According to r²SCAN, a Ga atom (bonded to 5 O; 2.73 Å from the defect) at an O vacancy (charge 0; the missing O was bonded to 1 Ga and 2 Zn; nearest metals Ga at 1.5 Å, Zn at 1.7 Å, Zn at 1.9 Å, Ga at 2.7 Å and Ga at 2.7 Å) in a-InGaZnO4 (cooling rate 270 K/ps) (remark: such values missed their lab check; a learned potential made the glass; includes a lasting rearrangement of the glass; the sign means little, as η is near 1) has a ⁷¹Ga quadrupolar coupling constant C_Q of -13.4 MHz and an EFG tensor asymmetry of 1.